Calculated properties

We ran PBEsol on rhombohedral Hf3Mo2C2N3 in R3m (keeping the Hf3Cr2C2N3 lattice) and found that its density of states within about 0.2 eV of the Fermi energy is 0.437 states/eV per atom.
When Sc6In2N in Fm-3m is calculated with WC, the density of states within about 0.2 eV of the Fermi energy is 0.958 states/eV per atom.
We ran PBEsol+SOC on tetragonal RuCoSi in P4/nmm and found that its density of states within about 0.2 eV of the Fermi energy is 1.271 states/eV per atom, its maximum local spin moment is 0.272 Bohr magnetons and its maximum absolute m_orb over all atomic sites is 0.014 Bohr magnetons.
When tetragonal MgSc2SnO in P4/mmm is calculated with mBEEF, the density of states within about 0.2 eV of the Fermi energy is 0.580 states/eV per atom.
When orthorhombic V5Co in Cmmm is calculated with HSE06, the density of states within about 0.2 eV of the Fermi energy is 0.554 states/eV per atom.
When MoCoNi2Si5 in Imm2 is calculated with SOGGA11, the density of states within about 0.2 eV of the Fermi energy is 0.631 states/eV per atom.
When cubic ordered NbW0.5Mo0.5 in Fm-3m is calculated with LDA, the density of states within about 0.2 eV of the Fermi energy is 0.558 states/eV per atom and the mean Fermi velocity ⟨v_F⟩ is 8.528 10⁵ m/s.
We ran r2SCAN on tetragonal Ti2Pt2In in P4/mbm and found that its density of states within about 0.2 eV of the Fermi energy is 0.646 states/eV per atom.
We ran HSE06+D3(BJ) on monoclinic NbSn2Se2S4 in C2/m (biaxially strained by +0.75% in the (001) plane) and found that its density of states within about 0.2 eV of the Fermi energy is 0.163 states/eV per atom, its strain energy is 0.867 meV/atom and its average in-plane stress (tensile positive) is 0.775 GPa.
We ran LDA on cubic RuPt in Pm-3m (keeping the RuAl lattice) and found that its density of states within about 0.2 eV of the Fermi energy is 1.137 states/eV per atom and its mean Fermi velocity ⟨v_F⟩ is 4.786 10⁵ m/s.
When hexagonal NbWIr6 in P-6m2 is calculated with LAK, the density of states within about 0.2 eV of the Fermi energy is 0.429 states/eV per atom.
We ran r2SCAN on Sc4Ru in R-3m and found that its density of states within about 0.2 eV of the Fermi energy is 0.999 states/eV per atom.
When orthorhombic Pd4In in Imma (keeping the Au4In lattice) is calculated with HSE06, the density of states within about 0.2 eV of the Fermi energy is 0.564 states/eV per atom.
We ran N12 on CrFe3S6 in R-3 and found that its density of states within about 0.2 eV of the Fermi energy is 0.842 states/eV per atom, its electron spin polarization in an energy window around E_F is 20.74 % and its maximum local spin moment is 1.607 Bohr magnetons.
When InGa3N2As2 in P3m1 is calculated with SCAN+rVV10, the density of states within about 0.2 eV of the Fermi energy is 0.067 states/eV per atom.
When orthorhombic Nb2Pd3Pt3 in Pmmm is calculated with r2SCAN, the density of states within about 0.2 eV of the Fermi energy is 0.438 states/eV per atom.